indium gallium oxide (amorphous, 1 In per 1 Ga), In atom (with a share of the trapped electrons; neighbours O at 2.06, 2.15 and 2.15 Å; nearest metal Ga at 2.57 Å; 1.32 Å from the defect) at an O vacancy (charge 0; the missing O was bonded to 1 In and 2 Ga; nearest metals In at 1.3 Å, Ga at 1.6 Å, In at 3.5 Å, Ga at 3.5 Å and Ga at 3.5 Å) | DFT-r2SCAN (remark: a learned potential made the glass; includes a lasting rearrangement of the glass) | gain of s electrons in the atom's sphere (relative to the same atom without the defect) 0.17